Simulation summary

MoCp(CO)2(NO) adsorbed on Mo(321) / optB88-vdW//rev-vdW-DF2 (remark: the same calculation in rev-vdW-DF2 missed its lab check on binding energies) / harmonic free energy of adsorption at 10 Pa (200 °C): -4.49 eV / harmonic free energy of adsorption at 10 Pa (300 °C): -4.14 eV / harmonic free energy of adsorption at 10 Pa (400 °C): -3.79 eV
adsorbed SiCl2I2 on silicon-terminated MoSi2(10-11) (hexagonal polymorph) / rev-vdW-DF2 (remark: this method missed its lab check on binding energies) / harmonic free energy of adsorption at 10 Pa (200 °C): 0.70 eV / harmonic free energy of adsorption at 10 Pa (300 °C): 0.96 eV / harmonic free energy of adsorption at 10 Pa (400 °C): 1.23 eV
C2H4 adsorbed on Si-terminated C54-TiSi2(111) / optB88-vdW//rev-vdW-DF2 (remark: the same calculation in rev-vdW-DF2 missed its lab check on binding energies) / harmonic free energy of adsorption at 10 Pa (200 °C): 0.48 eV / harmonic free energy of adsorption at 10 Pa (300 °C): 0.74 eV / harmonic free energy of adsorption at 10 Pa (400 °C): 0.99 eV
BCl3_ads on iridium (111) / rev-vdW-DF2 (remark: this method missed its lab check on binding energies) / harmonic free energy of adsorption at 10 Pa (200 °C): 0.00 eV / harmonic free energy of adsorption at 10 Pa (300 °C): 0.25 eV / harmonic free energy of adsorption at 10 Pa (400 °C): 0.50 eV
HCN_ads on tungsten (110) / rev-vdW-DF2 (remark: this method missed its lab check on binding energies) / harmonic free energy of adsorption at 10 Pa (200 °C): -2.36 eV / harmonic free energy of adsorption at 10 Pa (300 °C): -2.10 eV / harmonic free energy of adsorption at 10 Pa (400 °C): -1.84 eV
BH3_ads on ruthenium (10-15) / rev-vdW-DF2 (remark: this method missed its lab check on binding energies) / harmonic free energy of adsorption at 10 Pa (200 °C): -1.82 eV / harmonic free energy of adsorption at 10 Pa (300 °C): -1.57 eV / harmonic free energy of adsorption at 10 Pa (400 °C): -1.33 eV
CH3NCH2 surface species on a NiSi2(111) slab with silicon termination / RPBE//rev-vdW-DF2 (remark: the same calculation in rev-vdW-DF2 missed its lab check on binding energies) / harmonic free energy of adsorption at 10 Pa (200 °C): 0.74 eV / harmonic free energy of adsorption at 10 Pa (300 °C): 1.00 eV / harmonic free energy of adsorption at 10 Pa (400 °C): 1.27 eV
I2/RhSi(011) (MnP-type, Si-terminated, axes b < a < c) / optB88-vdW//rev-vdW-DF2 (remark: the same calculation in rev-vdW-DF2 missed its lab check on binding energies; some starts fell apart, so it may be short-lived) / harmonic free energy of adsorption at 10 Pa (200 °C): -0.04 eV / harmonic free energy of adsorption at 10 Pa (300 °C): 0.19 eV / harmonic free energy of adsorption at 10 Pa (400 °C): 0.42 eV
HN(CH3)2 on Al/Sc-terminated Al3Sc(111) / rev-vdW-DF2 (remark: this method missed its lab check on binding energies) / harmonic free energy of adsorption at 10 Pa (200 °C): 0.11 eV / harmonic free energy of adsorption at 10 Pa (300 °C): 0.36 eV / harmonic free energy of adsorption at 10 Pa (400 °C): 0.60 eV
Al(N(CH3)2)2(Me-amd) adsorbed on Al/Co-terminated CoAl(110), Me-amd: N,N'-dimethylacetamidinate / optB88-vdW//rev-vdW-DF2 (remark: the same calculation in rev-vdW-DF2 missed its lab check on binding energies) / harmonic free energy of adsorption at 10 Pa (200 °C): -0.45 eV / harmonic free energy of adsorption at 10 Pa (300 °C): -0.08 eV / harmonic free energy of adsorption at 10 Pa (400 °C): 0.29 eV
CH3CCH adsorbed on Rh(111) / optB88-vdW//rev-vdW-DF2 (remark: the same calculation in rev-vdW-DF2 missed its lab check on binding energies) / harmonic free energy of adsorption at 10 Pa (200 °C): -1.42 eV / harmonic free energy of adsorption at 10 Pa (300 °C): -1.16 eV / harmonic free energy of adsorption at 10 Pa (400 °C): -0.90 eV
PH3 adsorbed at the (011) face of IrSi with Si termination (axis convention b < a < c) / optB88-vdW//rev-vdW-DF2 (remark: the same calculation in rev-vdW-DF2 missed its lab check on binding energies) / harmonic free energy of adsorption at 10 Pa (200 °C): 0.07 eV / harmonic free energy of adsorption at 10 Pa (300 °C): 0.31 eV / harmonic free energy of adsorption at 10 Pa (400 °C): 0.55 eV
CoCl2_ads on cobalt (0001) / RPBE//rev-vdW-DF2 (remark: the same calculation in rev-vdW-DF2 missed its lab check on binding energies) / harmonic free energy of adsorption at 10 Pa (200 °C): -0.69 eV / harmonic free energy of adsorption at 10 Pa (300 °C): -0.43 eV / harmonic free energy of adsorption at 10 Pa (400 °C): -0.17 eV
RuF4 adsorbate on Ru/Si-terminated RuSi(110) in the CsCl structure / rev-vdW-DF2 (remark: this method missed its lab check on binding energies) / harmonic free energy of adsorption at 10 Pa (200 °C): -2.25 eV / harmonic free energy of adsorption at 10 Pa (300 °C): -1.94 eV / harmonic free energy of adsorption at 10 Pa (400 °C): -1.64 eV
SiFI3 adsorbed on Ni/Si-terminated NiSi(111) / optB88-vdW//rev-vdW-DF2 (remark: the same calculation in rev-vdW-DF2 missed its lab check on binding energies) / harmonic free energy of adsorption at 10 Pa (200 °C): 0.52 eV / harmonic free energy of adsorption at 10 Pa (300 °C): 0.79 eV / harmonic free energy of adsorption at 10 Pa (400 °C): 1.05 eV
SiH2Cl2 surface species on a Mo3Si(110) slab with silicon termination / r²SCAN+rVV10//rev-vdW-DF2 (remark: the same calculation in rev-vdW-DF2 missed its lab check on binding energies; some starts fell apart, so it may be short-lived) / harmonic free energy of adsorption at 10 Pa (200 °C): -0.40 eV / harmonic free energy of adsorption at 10 Pa (300 °C): -0.13 eV / harmonic free energy of adsorption at 10 Pa (400 °C): 0.12 eV
Al(C2H5)2(CH3O) surface species on an Al3Ta(110) slab with aluminum termination / optB88-vdW//rev-vdW-DF2 (remark: the same calculation in rev-vdW-DF2 missed its lab check on binding energies; some starts fell apart, so it may be short-lived) / harmonic free energy of adsorption at 10 Pa (200 °C): -0.67 eV / harmonic free energy of adsorption at 10 Pa (300 °C): -0.37 eV / harmonic free energy of adsorption at 10 Pa (400 °C): -0.06 eV
SiCl3CH3 adsorbed on Si-terminated NbSi2(10-12) / optB88-vdW//rev-vdW-DF2 (remark: the same calculation in rev-vdW-DF2 missed its lab check on binding energies) / harmonic free energy of adsorption at 10 Pa (200 °C): 0.67 eV / harmonic free energy of adsorption at 10 Pa (300 °C): 0.91 eV / harmonic free energy of adsorption at 10 Pa (400 °C): 1.15 eV